DFT results

Formula, Symmetry, Functional, Remark, Result
Sr2FeGaO5, Cmc21, r2SCAN+U and HSE06, signs depend on the cell's orientation, piezo coefficient d15 -0.1 pC/N; piezo coefficient d24 2.4 pC/N; piezo coefficient d31 -3.0 pC/N; piezo coefficient d32 2.5 pC/N; piezo coefficient d33 3.6 pC/N
Ca₅(BO₃)₃F, No. 8, r2SCAN, signs depend on the cell's orientation, piezo coefficient d31 2.2 pC/N; piezo coefficient d32 1.9 pC/N; piezo coefficient d33 -1.3 pC/N; piezo coefficient d35 2.6 pC/N
Rb₃V₅O₁₄, No. 157, r2SCAN, signs depend on the cell's orientation, piezo coefficient d11 2.4 pC/N; piezo coefficient d15 24.8 pC/N; piezo coefficient d31 -0.9 pC/N; piezo coefficient d33 13.9 pC/N
Nb₄VO₁₂, No. 1, r2SCAN+U and HSE06, signs depend on the cell's orientation, piezo coefficient d11 0.8 pC/N; piezo coefficient d12 0.7 pC/N; piezo coefficient d13 4.2 pC/N; piezo coefficient d14 -6.3 pC/N; piezo coefficient d15 -0.7 pC/N; piezo coefficient d16 -43.0 pC/N